Crystal & Space group & Case & Method & Remark & Equilibrium activation energy of diffusion by Ni vacancies, from its most stable site (Ni-rich) [eV] & Equilibrium activation energy of diffusion by Al vacancies, from its most stable site (Ni-rich) [eV] & Equilibrium activation energy of diffusion by Ni vacancies, from its most stable site (Al-rich) [eV] & Equilibrium activation energy of diffusion by Al vacancies, from its most stable site (Al-rich) [eV] \\
\hline
trigonal Al3Ni2 & P-3m1, #164 & solute Ti atoms, chemical potentials bounded by the elemental phases or spontaneous vacancy formation, competing compounds not considered & r2SCAN & this method missed its lab check; this route is in doubt & 6.67 & 2.85 & 2.41 & 3.92 \\